DFT results

Formula  Symmetry  System  Functional  Result
CdZn₃S₃Se  Cm, #8  +0.8% equibiaxial strain in (001)  LDA  hole effective mass m_h* harmonically averaged over directions 0.308 m0; strain energy 0.807 meV/atom; mean biaxial stress (tension positive) 0.774 GPa
HfZrC₂  P4/mmm, #123  under uniaxial strain of -3.6% in the [001] direction  GGA-PBEsol  D(E) averaged from about 0.2 eV below to about 0.2 eV above E_F 0.133 states/eV per atom; strain energy 27.68 meV/atom; uniaxial stress (tension positive) -20.84 GPa